DFT results

Q: What does r2SCAN with HSE06's shift give for GeTeS glass (atomic ratio Ge:Te:S = 40:53:7) (remark: a learned potential made the glass)?
A: The refractive index at a wavelength of 1550 nm is 4.327.

Task: estimate the r2SCAN meta-GGA result for Al–Si–O glass (27.7 at.% Al, 10.2 at.% Si and 62 at.% O) (remark: a learned potential made the glass).
Answer: static k value 7.14

Q: What does r2SCAN meta-GGA give for Si–Ge–O glass (23.7 at.% Si, 9.7 at.% Ge and 66.7 at.% O) (remark: a learned potential made the glass)?
A: The static k value is 4.11.

Q: What does r2SCAN with HSE06's shift give for Al–Hf–Y–O glass (15.7 at.% Al, 13.4 at.% Hf, 8.2 at.% Y and 62.7 at.% O) (remark: a learned potential made the glass)?
A: The calculated Tauc gap is 5.80 eV and the refractive index at a wavelength of 633 nm is 1.919.

Q: What does r2SCAN with HSE06's shift give for Si–Ge–O glass (30 at.% Si, 3.3 at.% Ge and 66.7 at.% O) (remark: a learned potential made the glass)?
A: The calculated Tauc gap is 6.73 eV and the refractive index at a wavelength of 633 nm is 1.463.

Task: estimate the r2SCAN+rVV10 result for Hf–Mg–Si–O–N glass (24.1 at.% Hf, 8.4 at.% Mg, 5.7 at.% Si, 48.7 at.% O and 13 at.% N) (remark: a learned potential made the glass).
Answer: volumetric mass density 7.514 g cm⁻³, Young's modulus 131 GPa, mean number of nearest neighbours around a cation 5.41, bond length averaged over all bonds 2.046 angstrom and formation energy -3.01 eV/atom

Q: What does r2SCAN+rVV10 give for amorphous Ge32Se60Te8 (remark: a learned potential made the glass)?
A: The volumetric mass density is 4.276 g cm⁻³, the Young's modulus is 15.6 GPa, the average atomic coordination is 2.65, the bond length averaged over all bonds is 2.409 angstrom and the formation energy is -0.172 eV/atom.

Task: estimate the r2SCAN+rVV10 result for Ti–Zr–O glass (21.3 at.% Ti, 12 at.% Zr and 66.7 at.% O) (remark: a learned potential made the glass).
Answer: volumetric mass density 4.583 g cm⁻³, Young's modulus 135 GPa, mean number of nearest neighbours around a cation 6.11, bond length averaged over all bonds 2.024 angstrom and formation energy -3.43 eV/atom

Q: What does r2SCAN with HSE06's shift give for Al–Ta–Hf–La–O glass (31.2 at.% Al, 2.7 at.% Ta, 2.3 at.% Hf, 2.3 at.% La and 61.5 at.% O) (remark: a learned potential made the glass)?
A: The calculated Tauc gap is 5.49 eV and the refractive index at a wavelength of 633 nm is 1.779.

Q: What does r2SCAN with HSE06's shift give for InGeTeS glass (atomic ratio In:Ge:Te:S = 19:10:65:6) (remark: a learned potential made the glass; this method failed a lab check: Tauc gap, between like materials)?
A: The calculated Tauc gap is 0.693 eV.

Task: estimate the r2SCAN with HSE06's shift result for amorphous Hf55Nb30Ta15 oxide (remark: a learned potential made the glass).
Answer: calculated Tauc gap 4.53 eV and refractive index at a wavelength of 633 nm 2.102

Q: What does r2SCAN with HSE06's shift give for amorphous Hf57Al27Ti16 oxide (remark: a learned potential made the glass)?
A: The calculated Tauc gap is 4.33 eV and the refractive index at a wavelength of 633 nm is 2.062.

Task: estimate the r2SCAN with HSE06's shift result for AsTeSe glass (atomic ratio As:Te:Se = 17:51:32) (remark: a learned potential made the glass).
Answer: refractive index at a wavelength of 1550 nm 4.268

Task: estimate the r2SCAN with HSE06's shift result for SiTeSeS glass (atomic ratio Si:Te:Se:S = 27:37:26:10) (remark: a learned potential made the glass).
Answer: refractive index at a wavelength of 1550 nm 2.499

Q: What does r2SCAN with HSE06's shift give for Al–Ti–Y–O glass (20.8 at.% Al, 11.3 at.% Ti, 5.7 at.% Y and 62.3 at.% O) (remark: a learned potential made the glass)?
A: The calculated Tauc gap is 4.46 eV and the refractive index at a wavelength of 633 nm is 1.957.

Q: What does a learned potential give for Al–Si–O glass (21.8 at.% Al, 15.2 at.% Si and 63 at.% O)?
A: The volumetric mass density is 2.581 g cm⁻³, the number density of atoms is 76.86 atoms/nm³ and the mean cation co-ordination number is 4.20.